DFT results

Compound & Space group & Case & Method & Remark & Result \\
\hline
CdKN$_{3}$O$_{6}$ & R3 & neutral nitrogen vacancy, 33-atom cell & LDA & - & calculated E$_{gap}$ (HOMO-LUMO) 0.434 eV \\
As$_{5}$Ga$_{4}$In$_{2}$Sb & C2 & - & WC & - & calculated E$_{gap}$ (HOMO-LUMO) 0.020 eV \\
CSi & P3m1 & iridium-for-silicon substitution (site 5 of 5), 1 in 20 & HSE06 & - & calculated E$_{gap}$ (HOMO-LUMO) 0.115 eV \\
GaIn$_{2}$P$_{3}$ & Pmm2 & neutral indium-on-phosphorus antisite defect (site 1 of 4), 24-atom cell & SCAN+rVV10 & doubtful: the moment doesn't fit the electron count, so bands are partly filled on this k-mesh & calculated E$_{gap}$ (HOMO-LUMO) 0.000 eV \\
C$_{34}$OSi$_{35}$ & P3 & - & HSE06 & doubtful & calculated E$_{gap}$ (HOMO-LUMO) 0.617 eV \\
InGa3Se4 & Imm2 & As substituting for Se (site 3 of 4), 1 in 16 & rVV10 & - & calculated E$_{gap}$ (HOMO-LUMO) 0.000 eV \\
beta-InSe & P6$_{3}$/mmc & zirconium-for-indium substitution, 1 in 16 & DD-RSH-CAM & - & calculated E$_{gap}$ (HOMO-LUMO) 0.000 eV \\
CdHg$_{5}$STe$_{5}$ & Cm & - & HSEsol & - & calculated E$_{gap}$ (HOMO-LUMO) 0.026 eV \\
MgTaIrZn & F-43m & Ru substituting for Ir, 1 in 8 & PBEsol & - & calculated E$_{gap}$ (HOMO-LUMO) 0.000 eV \\
SrO6Br2 & Cc & N substituting for O (site 6 of 6), 1 in 24 & HSE06 & - & calculated E$_{gap}$ (HOMO-LUMO) 2.896 eV; net magnetic moment of the simulation cell (spin only) 1 μ_B; maximum spin magnetic moment on a single atom 0.604 μ_B \\
In$_{2}$NP & P3m1 & sulfur-for-nitrogen substitution (site 1 of 3), 1 in 9 & r2SCAN & - & calculated E$_{gap}$ (HOMO-LUMO) 0.000 eV \\
Sr2HgGe & Fm-3m & neutral Ar interstitial, 32-atom cell & PBEsol & - & calculated E$_{gap}$ (HOMO-LUMO) 0.000 eV \\